Computed values

tetragonal LiMnO2 (I41/amd) by r²SCAN+U => mass density 4.22 g/cm3, formation energy ΔEcp relative to the most competing phases 17 meV/atom; vs experiment: LiMnO2 (orthorhombic, Pmmn): density 4.2 g/cm³
BeSiO3 (Ibam, No. 72) by r2SCAN => mass density 2.69 g/cm3, formation energy ΔEcp relative to the most competing phases 28 meV/atom, cohesive energy Ec 6.38 eV/atom
KAlTe2 (I-42d, No. 122) by r²SCAN+rVV10 => mass density 3.79 g/cm3, formation energy ΔEcp relative to the most competing phases 49 meV/atom, cohesive energy Ec 3.32 eV/atom
TcCo3 (P63/mmc, No. 194) by r2SCAN => mass density 10.04 g/cm3, formation energy ΔEcp relative to the most competing phases 144 meV/atom, cohesive energy Ec 4.97 eV/atom, density of states at the Fermi level 0.88 per eV per atom
Sr2NdBiO6 (P21/c, No. 14) by r2SCAN => mass density 6.65 g/cm3, formation energy ΔEcp relative to the most competing phases -25 meV/atom
CoHfF6 (P-1) by r²SCAN+U => mass density 4.95 g/cm3, formation energy ΔEcp relative to the most competing phases 15 meV/atom
SmCd3 (P63/mmc) by PBEsol => mass density 8.63 g/cm3, density of states at the Fermi level 0.87 per eV per atom
vanadium(II) oxide (Amm2, No. 38) by r²SCAN+U+rVV10 => mass density 5.58 g/cm3, formation energy ΔEcp relative to the most competing phases 34 meV/atom; vs experiment: VO (cubic, defect NaCl type, Fm-3m): density 5.76 g/cm³